Calculated properties

formula	space group	method	result
Ca8PtZn2	Cm, #8	DFT-r2SCAN	closest Ca–Pt contact distance 2.97 angstrom; closest Ca–Zn contact distance 3.02 angstrom
VCuSi2	P4/nmm	DFT-r2SCAN	closest Cu–Si contact distance 2.39 angstrom; Si–Si nearest-neighbor distance 2.45 angstrom; closest V–Si contact distance 2.53 angstrom
Nb2MoB2	P4/mbm, #127	DFT-r2SCAN	B–B nearest-neighbor distance 1.87 angstrom; closest Nb–B contact distance 2.44 angstrom; closest Mo–B contact distance 2.48 angstrom
AgPd2O4	C2/m, #12	DFT-r2SCAN	closest Pd–O contact distance 2.04 angstrom; closest Ag–O contact distance 2.17 angstrom
LAO	P-1, #2	DFT-r2SCAN	closest Al–O contact distance 1.73 angstrom; closest La–O contact distance 2.37 angstrom
La2AgSi	Amm2	DFT-r2SCAN	closest Ag–Si contact distance 2.75 angstrom; closest La–Si contact distance 3.20 angstrom; closest La–Ag contact distance 3.22 angstrom
CsH5I2O6F4	P2_1/c, #14	DFT-r2SCAN	closest H–O contact distance 0.99 angstrom; closest I–O contact distance 1.77 angstrom; closest I–F contact distance 2.00 angstrom; closest Cs–F contact distance 3.08 angstrom
Mn3FeCr8O16	Cm	r2SCAN+U	closest Cr–O contact distance 1.99 angstrom; closest Fe–O contact distance 2.01 angstrom; closest Mn–O contact distance 2.03 angstrom
ZrAu3Zn6	P2_1/m, #11	DFT-r2SCAN	closest Au–Zn contact distance 2.54 angstrom; Zn–Zn nearest-neighbor distance 2.58 angstrom; closest Zr–Au contact distance 2.83 angstrom
Hf6RuZn5	Cmmm	DFT-r2SCAN	closest Hf–Ru contact distance 2.80 angstrom; closest Hf–Zn contact distance 2.82 angstrom
C10H16N10OS2	P-1, #2	r2SCAN+rVV10	closest H–O contact distance 0.97 angstrom; closest H–N contact distance 1.02 angstrom; closest C–H contact distance 1.08 angstrom; closest C–N contact distance 1.29 angstrom; closest C–S contact distance 1.70 angstrom
LiTlPuCl5	C2/c, #15	r2SCAN+U	closest Li–Cl contact distance 2.37 angstrom; closest Pu–Cl contact distance 2.72 angstrom; closest Tl–Cl contact distance 3.19 angstrom
beta-mercury tetraborate	-	DFT-r2SCAN	closest B–O contact distance 1.42 angstrom; closest Hg–O contact distance 2.40 angstrom
C9H13ClN2O2	P-1, #2	r2SCAN+rVV10	closest H–O contact distance 0.98 angstrom; closest H–N contact distance 1.01 angstrom; closest C–H contact distance 1.08 angstrom; closest C–N contact distance 1.33 angstrom; C–C nearest-neighbor distance 1.37 angstrom; closest H–Cl contact distance 2.11 angstrom
Ti4VSiSb2	I4/mcm	DFT-r2SCAN	Si–Si nearest-neighbor distance 2.53 angstrom; V–V nearest-neighbor distance 2.53 angstrom; closest Ti–Si contact distance 2.63 angstrom; closest V–Sb contact distance 2.68 angstrom
K5ThF9	Cmc2_1, #36	DFT-r2SCAN	closest Th–F contact distance 2.31 angstrom; closest K–F contact distance 2.58 angstrom